First-principles data

Task: estimate the PBEsol result for interstitial C hopping along the Σ5 (210)[001] symmetric tilt grain boundary in RuAl with the CsCl structure (remark: not checked against measurements).
Answer: defect segregation energy with respect to bulk RuAl (negative = bound) -0.67 eV